Calculated properties

| formula | system | functional | remark | ΔBE(O 1s) vs. the amorphous SiO2 interior mean [eV] |
|---|---|---|---|---|
| SiO2 on (110) silicon (model 2) | O atom (bonded to 1 H at 0.96 Å and 1 Si at 1.60 Å with an angle of 127°; 3.5 Å into the amorphous SiO2 from the interface) in a stack | HSE06 ΔSCF | atoms' shifts narrowly missed their lab check; one small model of the interface | 0.18 |